DFT results

DFT-PBEsol run on Ag4Au2InSn [P3m1], 2 + 2 superlattice finished: volume = 18.5 Å³/atom
SG4 run on tetragonal Ti₄Co [I4/m] finished: density of states within about 0.4 eV of the Fermi energy = 1.312 states/eV per atom
BLYP run on orthorhombic AgAuCu₄ [Amm2], (1,1) superlattice finished: density of states within about 0.4 eV of the Fermi energy = 0.269 states/eV per atom
DFT-r2SCAN run on LaZnAlGaGe [P4mm], 1 + 1 superlattice finished: calculated density = 6.207 g/cm3, average nearest-neighbor distance = 2.657 Å, unit cell dimension a = 4.343 Å, c lattice constant = 10.60 Å, average nearest-neighbor distance around Al (CN = 8) = 2.834 Å, average nearest-neighbor distance around Ga (CN = 8) = 2.827 Å
DFT-r2SCAN run on zinc blende HgSe finished: polycrystalline longitudinal sound velocity = 2.954 km s⁻¹, shear sound speed (polycrystalline) = 1.324 km s⁻¹, Θ_D (elastic) = 143.6 K [experimental value: Debye temperature 151 K (zincblende, from elastic constants, low-temperature limit)]
SevenNet-0 (machine-learned potential) run on Ti4AlGaO2 [P-3m1], 2 + 2 superlattice finished: heat of formation = -1.40 eV per atom
DFT-PBEsol run on hexagonal YNi₂Sb [P6₃/mmc] finished: volume = 17.0 Å³/atom
DFT (LDA) run on tetragonal Ti₂TaMoGeSi [P4mm], (1,1) superlattice finished: density of states within about 0.4 eV of the Fermi energy = 0.706 states/eV per atom